Computed values

When a neutral Mn atom interacting with a neutral Cd atom in vacuum (lowest electronic state found, head-on collision, by centre-of-mass energy) is calculated with scalar-relativistic Hartree-Fock (remark: not checked against measurements), the distance of closest approach (at 1 eV) is 2.564 Å, the distance of closest approach (at 3 eV) is 2.143 Å, the distance of closest approach (at 10 eV) is 1.740 Å, the distance of closest approach (at 30 eV) is 1.425 Å, the distance of closest approach (at 100 eV) is 1.104 Å and the distance of closest approach (at 300 eV) is 0.834 Å.